Calculated properties

Task: estimate the DFT-r2SCAN result for Zr12AgAl3 [P4/mmm].
Answer: ρ_calc 6.33 g/cc, E_hull (compound itself excluded from the hull) 26 meV/atom, cohesive energy per atom 5.35 eV atom⁻¹ and Fermi-level density of states 0.91 per eV per atom